Calculated properties

formula & space group & system & functional & remark & extrinsic diffusion activation energy (fixed vacancy concentration) [eV] \\
\hline
niobium subnitride & P-31m & Rh diffusion via vacancies, substitutional on the Nb site, paired with V_Nb & optB86b-vdW on r2SCAN geometries & the same calculation in r2SCAN missed its lab check & 2.45 \\
vanadium aluminium carbide & P6$_{3}$/mmc & Sc diffusion via vacancies, substitutional on the Al site, paired with V_Al & r²SCAN & this method missed its lab check; an upper bound & 0.91 \\